{"formula": "α-cristobalite SiO2(101) with 4.9 single silanols per nm²", "case": "band of the Si-O stretch of OH bonded to Si (mixed with the bend of OH bonded to Si; motion of the slab's own bonds; 4 modes per cell) at the reacting site before the step O-H* + Si(nPr)(OMe)3 → O-Si(nPr)(OMe)2* + MeOH, 1.6 nm² cell", "xc": "r2SCAN+rVV10", "average bond length for the stretching mode [angstrom]": 1.630, "interatomic force constant along the bond axis, from the Cartesian Hessian [eV/Å²]": 26.2, "contrib. of named motion to band [%]": 57}
{"formula": "otherwise hydrogen-terminated Si(110) surface", "case": "band of the Si-H stretch of SiH2 bonded to two Si (2 modes per cell) at the reacting site after the step Si2H6(g) → Si2H5* + H* (at two bonded surface atoms (bare Si and bare Si)), A_cell = 1.3 nm²", "xc": "rev-vdW-DF2", "remark": "the product may have lower forms", "average bond length for the stretching mode [angstrom]": 1.505}
{"formula": "β-Si₃N₄(0001) with 6.0 NH₂/nm² and 6.0 NH/nm²", "case": "band of the antisymmetric Si-N stretch of NH bonded to two Si (mixed with the bend of NH bonded to two Si; motion of the slab's own bonds; 9 modes per cell), A_cell = 1.5 nm²", "xc": "PBEsol", "average bond length for the stretching mode [angstrom]": 1.718}